| crystal | space group | functional | result |
|---|---|---|---|
| Ba2La12PdTe13 | R-3 | r2SCAN+rVV10 | density 6.37 g/cm³; energy above competing phases 30 meV/atom; cohesive energy 5.07 eV/atom; states at Fermi level 0.57 per eV per atom |
| Cu3Nb7O19 | P6_3/m | DFT-r2SCAN | density 5.59 g/cm³; energy above competing phases 34 meV/atom; cohesive energy 6.30 eV/atom |
| BaHf15O31 | P1 | DFT-r2SCAN | density 9.72 g/cm³; energy above competing phases 91 meV/atom; cohesive energy 7.64 eV/atom |
| Al2B9Fe9 | Cmcm | DFT-r2SCAN | density 6.34 g/cm³; energy above competing phases 7 meV/atom; cohesive energy 5.53 eV/atom |